{"compound": "amorphous Hf45Ti24Si23Al8 oxide", "method": "r2SCAN+rVV10", "remark": "a learned potential made the glass", "density [g/cm^3]": 6.010, "elastic modulus (E) [GPa]": 118, "average cation CN": 5.42, "average nearest-neighbor bond length [angstrom]": 1.960, "E_form [eV/atom]": -3.38}